DFT results

| Formula | Case | Method | Remark | Minimum energy thermochemically required for the reaction at 0 K [eV] |
|---|---|---|---|---|
| the gas-phase dissociative electron attachment e⁻ + SiCl2(SMe) → SiCl2 + SMe⁻ | - | PBE0-D3(BJ)//ωB97X-D3(BJ) | not checked against measurements | 0.38 |
| the gas-phase dissociative electron attachment e⁻ + RuO(OH) → RuO + OH⁻ | - | B2GP-PLYP-D3(BJ)//ωB97X-D3(BJ) | not checked against measurements; a ground state's spin is unsure | 2.11 |
| gas-phase dissociative ionization e⁻ + Rh(C4H6) → Rh + 1,3-C4H6⁺ + 2 e⁻ | ligand: butadiene | ωB97M-V//ωB97X-D3(BJ) | not checked against measurements; a ground state's spin is unsure; an atom's spin-orbit lowering may be too small | 10.85 |
| gas-phase dissociative ionization e⁻ + ZnEt2(thf) → ZnEt2 + THF⁺ + 2 e⁻ | thf: tetrahydrofuran | PBE0-D3(BJ)//ωB97X-D3(BJ) | not checked against measurements | 9.35 |
| the gas-phase ion-pair formation e⁻ + SnH(CF3) → SnH⁺ + CF3⁻ + e⁻ | - | ωB97M-V//ωB97X-D3(BJ) | not checked against measurements | 7.84 |
| gas-phase dissociative ionization e⁻ + Zn(iBu) → Zn⁺ + iBu + 2 e⁻ | - | CCSD(T)//ωB97X-D3(BJ) | not checked against measurements | 10.03 |
| gas-phase dissociative electron attachment e⁻ + AlCl2(NEtMe) → AlCl2 + NEtMe⁻ | - | CCSD(T)//ωB97X-D3(BJ) | not checked against measurements | 3.43 |
| electron-impact ion-pair formation from gas-phase TaO(NH2) yielding TaO⁺ and NH2⁻ | - | r²SCAN-D4//ωB97X-D3(BJ) | not checked against measurements | 11.36 |
| gas-phase dissociative ionization e⁻ + SiCl2(NEtMe) → SiCl2⁺ + NEtMe + 2 e⁻ | - | B2GP-PLYP-D3(BJ)//ωB97X-D3(BJ) | not checked against measurements | 11.82 |
| the gas-phase ion-pair formation e⁻ + Al(nBu)Cl2 → AlCl2⁻ + nBu⁺ (rearranged) + e⁻ | - | PBE0-D3(BJ)//ωB97X-D3(BJ) | not checked against measurements | 8.11 |
| the gas-phase dissociative ionization e⁻ + InMe(nPr) → In(nPr)⁺ + CH3 + 2 e⁻ | - | CCSD(T)//ωB97X-D3(BJ) | not checked against measurements | 8.04 |
| appearance of Ca⁺ from gas-phase CaH under electron impact (co-products: H + 2 e⁻) | - | CCSD(T)//ωB97X-D3(BJ) | not checked against measurements | 7.76 |
| gas-phase dissociative electron attachment e⁻ + CH3C≡CH → CH3CC⁻ + H | parent molecule: propyne | CCSD(T)//ωB97X-D3(BJ) | not checked against measurements | 2.94 |
| reaction MoO2Cl(OH)(g) + e⁻ → MoOCl(OH)⁻(g) + O(g) | - | CCSD(T)//ωB97X-D3(BJ) | not checked against measurements; some of this molecule's thresholds have a large triples correction | 4.66 |
| the gas-phase dissociative electron attachment e⁻ + GeMe3(NHtBu) → GeMe3⁻ + NHtBu | - | ωB97M-V//ωB97X-D3(BJ) | not checked against measurements | 2.31 |
| electron-induced loss of a singly charged fluorine cation from gas-phase C2F3Cl leaving neutral CFClCF and 2 free electrons | parent molecule: chlorotrifluoroethylene | PBE0-D3(BJ)//ωB97X-D3(BJ) | - | 22.77 |